With r²SCAN, we obtain for Zr on Al's site next to a vacancy of N in wurtzite AlN in P63mc (charge -2, atom: N with 3 Al at 1.85 to 1.88 Å and 1 Zr at 2.22 Å, 2.2 Å from the defect) (remark: the vacancy's electrons may be shared out unevenly) a ground-state q_Bader(N) of -2.30 e and a Bader charge difference Δq of N (defective minus pristine crystal) of 0.10 e.